Computed values

bare W(110) vs. amorphous Si3N4 (4.3 nm⁻² NH2, 4.3 nm⁻² NH), initial uptake of (tert-butylimido)tris(dimethylamido)tantalum after the inhibitor aniline (100 Pa; a layer with a one-molecule gap in each cell wherever it stays), 10 Pa precursor partial pressure / transition-state theory on optB88-vdW//r2SCAN+rVV10 (no better than guessing on published processes) (remark: r2SCAN+rVV10 missed its lab check on sticking probabilities; first steps on ideal surfaces, not a film's selectivity; one patch of a glass that a learned potential made; the slab has a lower form; this approach missed its lab check on selectivity; uptake on W(110) may be too high) / log10 of the W(110)/Si3N4 uptake rate ratio at 150 °C 0.0